Computed values

compound; method; remark; base-10 logarithm of the per-site forward rate constant in s⁻¹ at 200 °C and unit coverages; base-10 logarithm of the per-site forward rate constant in s⁻¹ at 300 °C and unit coverages; base-10 logarithm of the per-site forward rate constant in s⁻¹ at 400 °C and unit coverages
reaction NbCp(CO)4* + H* → Nb(CO)4* + CpH* on Si-terminated NbSi2(10-12); harmonic transition-state theory on r2SCAN+rVV10//rev-vdW-DF2; "the same calculation in rev-vdW-DF2 missed its lab check on barriers; the saddle is only one stage's, and another may be higher; the barrier may be far too high, as the path may not begin at the reactant's lowest pose; DFT didn't follow the whole path"; -8.4; -4.5; -1.7